formula & symmetry & functional & calculated band gap [eV] \\
\hline
BiCs$_{2}$SbO$_{4}$ & C2 & RS-DDH & 4.24 \\
Sr2BiTaO6 & Fm-3m & r2SCAN+SOC & 2.23 \\